Calculated properties

According to r2SCAN+rVV10, RuI3Br (P21/m) has a theoretical band gap of 0.21 eV.

At the r2SCAN+U level, K3Ca2UO6 (#12) shows a theoretical least direct gap of 2.84 eV and a theoretical band gap with spin-orbit coupling of 2.53 eV.